First-principles data

Formula, Space group, System, Method, Remark, Result
the reaction Ni(CH2CHCH2)(Cp)* → Ni(CH2CCH2)(Cp)* + H* on Ni-terminated δ-Ni2Si(100) (axes b < a < c) precovered with 22.9 Ni per nm², -, 1.05 nm² cell, harmonic transition-state theory on r2SCAN+rVV10//rev-vdW-DF2, "the same calculation in rev-vdW-DF2 missed its lab check on clean surfaces' barriers; may include the slab's own magnetism; an adsorbate's ring lies on the surface, and has nearly left its metal; an adsorbed state may be short-lived; the program warned about an electronic state; may be too fast, as any rise to the separated fragments isn't counted", log10 of the forward rate constant in s⁻¹ (200 °C) 3.1; log10 of the forward rate constant in s⁻¹ (300 °C) 4.9; log10 of the forward rate constant in s⁻¹ (400 °C) 6.1
amorphous InGaZnO_x (In/Ga/Zn molar ratio 2/3/1), -, "O atom (bonded to 1 In and 2 Ga; 3.01 Å from the defect) at an O vacancy (charge +2; the missing O was bonded to 1 In, 1 Ga and 1 Zn; nearest metals Zn at 2.3 Å, In at 2.4 Å, Ga at 2.6 Å, In at 3.0 Å and In at 3.2 Å)", r²SCAN, such values missed their lab check; a learned potential made the glass; includes a lasting rearrangement of the glass, quadrupole coupling C_Q of ¹⁷O 4.97 MHz; field-gradient asymmetry η 0.28
HfZrO4, Pc, "C on O's site next to Mg on Hf's site, polar orthorhombic phase, Hf and Zr in alternate (001) planes, charge -1, at a 3-fold site of O, C1 symmetry", HSE06 at r2SCAN's lattice, -, bond length C-O (at the defect) 1.392 Å
"Pt(MeCp)Me3 adsorbed on hydroxylated β-Ga2O3(010), with 5.8 terminal OH and 5.8 bridging OH per nm²", -, "coverage 0.73 per nm², intact", ωB97M-V//r2SCAN+rVV10, not checked against measurements, adsorption energy (negative if bound) -0.99 eV
oxygen interstitial close to the amorphous Al₂O₃/amorphous In₃GaZn₂O₈ interface, -, "2.9 Å into the amorphous Al2O3 from interface 2, bonded to 2 Al + 1 In at charge +2, bonded to 2 Al + 1 Zn at charge -2, Fermi level at the VBM of amorphous In3GaZn2O8, against O2 molecules", HISS, one site in one model; the defect moves or rebonds away from this site; not checked against measurements, formation energy (charge +1) -0.31 eV; formation energy (charge 0) 1.08 eV
"Ni(N,N'-diisopropylacetamidinate)2* → Ni(CH₃CH(CH₃)NC(CH₃)NC(CH₃)CH₃)(N,N'-diisopropylacetamidinate)* + H* on Al/Ni-terminated NiAl(110) precovered with 2.4 CH₃ per nm²", -, "1.64 nm² cell, iPr-amd: N,N'-diisopropylacetamidinate", RPBE//rev-vdW-DF2, "the barrier may be far too high, as the path may not begin at the reactant's lowest pose; the surface itself rearranges; the reactant is unbound in this method, so this means little", activation barrier from the adsorbed reactant 0.86 eV
4H-SiC, P63mc, "Ta on C's site, 4H polytype, quasi-cubic (k) C site, charge +2, 1 unpaired electron, Ta relaxed off the site, no free-carrier scattering, 1e20 defects/cm³, averaged over directions", HSE06 (partly with r2SCAN force constants) + T-matrix and Boltzmann transport, "the same calculation in r2SCAN missed its lab check on dopants that give free carriers; the defect's scattering is probably a little low; leaves out scattering by the defect's spin or reorientation; from a small supercell, whose images affect the defect strongly", lattice thermal conductivity at 300 K (free paths limited by boundaries to 20 nm) 20.3 W/(m K); lattice thermal conductivity at 300 K (free paths limited by boundaries to 100 nm) 35.3 W/(m K); lattice thermal conductivity at 300 K (free paths limited by boundaries to 1000 nm) 49.0 W/(m K)
"indium zinc oxide (amorphous, 1 In per 2 Zn)", -, "O atom (bonded to 2 In and 2 Zn at 1.99 to 2.25 Å), defect-free, quenched sample 6", r²SCAN, such values missed their lab check; a learned potential made the glass, quadrupole coupling C_Q of ¹⁷O 2.18 MHz; field-gradient asymmetry η 0.56
"indium zinc oxide (amorphous, 1 In per 3 Zn)", -, "Zn atom (bonded to 4 O at 1.92 to 1.99 Å) (the higher in coupling of 2 such), defect-free, quenched sample 6", HSE06 on r2SCAN geometries, such values missed their lab check; a learned potential made the glass, quadrupole coupling C_Q of ⁶⁷Zn 19.8 MHz
polar orthorhombic (Pca21) HfO2 with Sr on 6.25% of the cation sites and Mo on 6.25% of the cation sites, -, "stress-free, one quasi-random Hf28Sr2Mo2O64 cell", r²SCAN, -, mean static permittivity (at fixed strain) 26.2; static permittivity along the long axis a (at fixed strain) 21.2; static permittivity along b (at fixed strain) 28.9; static permittivity along the polar axis c (at fixed strain) 28.6
clean amorphous Al₂O₃, -, "Cl atom (bonded to Zr; 1.7 Å above the adsorbate-free surface's top heavy atom) of intact adsorbed ZrCl4, coverage 0.90 per nm²", PBEsol ΔSCF on r2SCAN+rVV10 geometries, "its lab check passed, but had no case like this; one small patch, and a learned potential made the glass; at best metastable, as a reacted form is lower", "core-level Cl 2p3/2 binding energy (from the vacuum level of the adsorbate-free surface, calibrated to one measured line) 204.69 eV"
Ta(110) (clean surface), -, "surface Ta atom (bonded to 10 Ta, and to 2 F of the adsorbate; 0.1 Å above the adsorbate-free surface's top heavy atom; one of 3 alike) beside reacted SF6 (split into FS (on Ta) and 5 × F (on Ta)), coverage 0.81 per nm²", r2SCAN on r2SCAN+rVV10 geometries, other products may be lower, "Bader charge of Ta (ground state) 0.31 e; Bader charge of Ta (with the core hole, counting its charge) -0.34 e"
F-43m GaSb containing 5.5×10²⁰ cm⁻³ of Mg_Ga defects (3.12% of Ga sites), -, "periodic array of neutral dopants, at the undoped r2SCAN+rVV10 lattice, no spin-orbit coupling", r²SCAN, not checked against measurements, Fermi level below the valence band edge 0.241 eV; Fermi level below the conduction band edge 0.771 eV
diffusion of the pair of substitutional Ti and a vacancy on Al sites along the (112)[1-10] symmetric tilt grain boundary in θ-CuAl2, -, -, r²SCAN, "not checked against measurements; the defect's lowest form includes an antisite, and might come apart; a path might leave an antisite behind; a lower path may exist", "migration barrier (along [1-10]) 1.96 eV; migration barrier (along [11-1]) 1.96 eV; migration barrier in the easiest direction minus the bulk's 0.46 eV; migration barrier in the easiest direction minus the bulk's, plus the segregation energy -0.02 eV"
S/1T-HfS₂ monolayer (single adatom), -, -, PBEsol, the same calculation in r2SCAN+rVV10 missed its lab check on barriers, hopping diffusion barrier in the easiest direction 0.530 eV
zinc-blende SiGe, F-43m, "Cu on Si's site, an ordered alloy, net spin 1 μB at charge -2 and 0 μB at charge -3", HSE06, -, mass-weighted displacement ΔQ between the charge states (-2/-3) 2.15 amu^½ Å; largest displacement of an atom between the charge states (-2/-3) 0.09 Å